First-principles data

When amorphous In0.69Zn0.23Ge0.08Ox is calculated with r²SCAN+rVV10 (remark: a learned potential made the glass), the density is 6.457 g/cm³, the Young's modulus is 97.6 GPa, the mean coordination of the cations is 5.23, the mean bond length is 2.102 Å and the formation energy is -1.73 eV/atom.

When amorphous Al0.43Zr0.38Hf0.19Ox is calculated with r²SCAN (remark: a learned potential made the glass), the static dielectric constant is 17.8.

When amorphous Al54La46 oxynitride with 14% N is calculated with r²SCAN+rVV10 (remark: a learned potential made the glass), the density is 4.860 g/cm³, the Young's modulus is 94.0 GPa, the mean coordination of the cations is 5.34, the mean bond length is 2.220 Å and the formation energy is -3.16 eV/atom.

When amorphous Si0.65Ca0.35Ox is calculated with r²SCAN (remark: a learned potential made the glass), the static dielectric constant is 6.79.

We ran r²SCAN with HSE06's shift on amorphous Ta0.61Ba0.39Ox (remark: a learned potential made the glass) and found that its computed Tauc gap is 5.11 eV and its refractive index at 633 nm is 1.922.

When amorphous Al0.37B0.33Si0.22La0.08Ox is calculated with r²SCAN+rVV10 (remark: a learned potential made the glass), the density is 2.895 g/cm³, the Young's modulus is 76.2 GPa, the mean coordination of the cations is 4.08, the mean bond length is 1.757 Å and the formation energy is -2.98 eV/atom.

When amorphous In79Zn11Al10 oxide is calculated with r²SCAN+rVV10 (remark: a learned potential made the glass), the density is 6.510 g/cm³, the Young's modulus is 108 GPa, the mean coordination of the cations is 5.34, the mean bond length is 2.112 Å and the formation energy is -1.90 eV/atom.

When amorphous Zr0.57Ta0.27Si0.1Nb0.06Ox is calculated with r²SCAN+rVV10 (remark: a learned potential made the glass), the density is 5.801 g/cm³, the Young's modulus is 101 GPa, the mean coordination of the cations is 5.99, the mean bond length is 2.050 Å and the formation energy is -3.34 eV/atom.